{"compound": "gallium mononitride", "system": "complex of a fluorine interstitial defect and gallium-site iron (F_i–Fe_Ga), charge -1, spin 5/2, about Cs symmetry, nucleus: Ga with 4 N at 1.90 to 1.96 Å, 3.2 Å from the atom with the most spin, mean of 2 alike", "method": "PBEsol on HSE06 geometries", "quadrupole coupling eQVzz/h of ⁶⁹Ga [MHz]": -9.07, "net spin on the atom (in its Voronoi cell) [electrons]": 0.012}
{"compound": "β-gallium sesquioxide", "system": "gallium-site manganese (MnGa), charge -1, spin 5/2, on the Ga site with 6 O at a mean 2.00 Å, about Cs symmetry, nucleus: Ga with 4 O at 1.84 Å, 3.49 Å from the atom with the most spin, mean of 2 alike", "method": "HSE06", "quadrupole coupling eQVzz/h of ⁶⁹Ga [MHz]": -15.5, "field-gradient asymmetry η": 0.75, "net spin on the atom (in its Voronoi cell) [electrons]": 0.002, "net s spin on the atom (in its PAW sphere) [electrons]": 0.001, "net p spin on the atom (in its PAW sphere) [electrons]": 0.001}
{"compound": "InGaZnO4", "space_group": "P2/m", "system": "Re on Ga's site, Ga and Zn ordered in rows, charge +1, spin 3/2, about C1 symmetry, nucleus: Ga with 4 O at 1.88 to 1.92 Å, 3.18 Å from the atom with the most spin", "method": "HSE06", "quadrupole coupling eQVzz/h of ⁶⁹Ga [MHz]": -11.9, "field-gradient asymmetry η": 0.63, "net spin on the atom (in its Voronoi cell) [electrons]": 0.012, "net s spin on the atom (in its PAW sphere) [electrons]": 0.008, "net p spin on the atom (in its PAW sphere) [electrons]": 0.005}
{"compound": "MgO", "space_group": "Fm-3m", "system": "Ga on Mg's site next to Na on Mg's site, charge -1, spin 1/2, about C2v symmetry, nucleus: Ga with 6 O at 2.08 to 2.29 Å, part of the defect and with the most spin", "method": "PBEsol on HSE06 geometries", "remark": "this charge is never the stable one; the sign means little, as η is near 1", "quadrupole coupling eQVzz/h of ⁶⁹Ga [MHz]": 3.94}